Calculated properties

SrCo2Sn2 in I4/mmm was studied in r²SCAN, where its ΔHf equals -0.10 eV per atom.
orthorhombic W-Ag-Cu compound WAg2Cu in Pmmm was studied in r²SCAN, where its ΔHf equals 0.64 eV per atom.
cubic aluminum vanadium oxide (AlVO4) in Fd-3m was studied in GGA-PBEsol, where its ΔHf equals -2.51 eV per atom.
AlAsO4 in Cmmm was studied in r²SCAN, where its ΔHf equals -2.17 eV per atom. In the lab, AlAsO4 (P3121) shows a formation enthalpy of -1431.1 kJ/mol (298.15 K).
Within HSE06, Al4Ge in I4/m is found to have a ΔHf of 0.11 eV per atom.
tetragonal Rh-Pt compound Rh3Pt in I4/mmm was studied in r²SCAN, where its ΔHf equals -0.02 eV per atom.
monoclinic tin hafnium oxide (SnHfO3) in P2_1/m was studied in GGA-PBEsol, where its ΔHf equals -2.63 eV per atom.
trigonal indium antimonide (InSb2) in P-3m1 was studied in MS2, where its ΔHf equals 0.02 eV per atom.